First-principles data

Calculations on TaNbO₅ [P2₁/m] (uniaxial strain ∥ [010]: -3.6%) with GGA-PBEsol yield a maximum distance from Ta to its first-shell neighbors of 2.235 angstrom and a mean lateral strain ε_lat of 1.176 %.
Calculations on KNaTaNbO₆ [Pmmm] with GGA-PBEsol yield a maximum distance from Ta to its first-shell neighbors of 1.986 angstrom.
Calculations on Ti₃TaSi₄ [Pmmm] (uniaxial strain ∥ [001]: -1.2%) with GGA-PBEsol yield a maximum distance from Ta to its first-shell neighbors of 2.864 angstrom and a mean lateral strain ε_lat of 0.547 %.
With r²SCAN, we obtain for TaNb₂VO₁₀ [Pm] (pressurized to 6 GPa) a maximum distance from Ta to its first-shell neighbors of 2.163 angstrom and a ΔV/V of -8.927 %.
Calculations on TaNbNi₆ [Pmm2] (under biaxial strain of +0.75% in the (100) plane) with GGA-PBE yield a maximum distance from Ta to its first-shell neighbors of 2.658 angstrom and a lattice strain perpendicular to the (100) planes of -0.574 %.
With GGA-PBEsol, we obtain for ZrTaW₂Si₈ [C222] (uniaxial strain ∥ [100]: -2%) a maximum distance from Ta to its first-shell neighbors of 3.234 angstrom and a mean lateral strain ε_lat of 0.473 %.
With GGA-PBEsol, we obtain for Ta₅NbC₆ [Pmmm] (under biaxial strain of -0.75% in the (001) plane) a maximum distance from Ta to its first-shell neighbors of 2.223 angstrom and a lattice strain perpendicular to the (001) planes of 0.453 %.
With DFT-LDA, we obtain for tantalum pentoxide [Pmm2] (under biaxial strain of +0.8% in the (001) plane) a maximum distance from Ta to its first-shell neighbors of 2.323 angstrom and a lattice strain perpendicular to the (001) planes of -0.503 %.
Calculations on Ta₆NbC₇ [Immm] (under biaxial strain of +1% in the (010) plane) with r²SCAN yield a maximum distance from Ta to its first-shell neighbors of 2.261 angstrom and a lattice strain perpendicular to the (010) planes of -0.298 %.
Calculations on AgLiTa₂S₆ [Cmmm] (pressurized to 3 GPa) with r²SCAN yield a maximum distance from Ta to its first-shell neighbors of 2.420 angstrom and a ΔV/V of -3.360 %.
With r²SCAN, we obtain for Ta3NbC4 [C2/m] (+2% biaxial strain in the (001) plane) a maximum distance from Ta to its first-shell neighbors of 2.270 angstrom and a lattice strain perpendicular to the (001) planes of -1.078 %.
With GGA-PBE, we obtain for NbTaV₂O₈ [Pm] (under biaxial strain of +1% in the (001) plane) a maximum distance from Ta to its first-shell neighbors of 2.154 angstrom and a lattice strain perpendicular to the (001) planes of -1.169 %.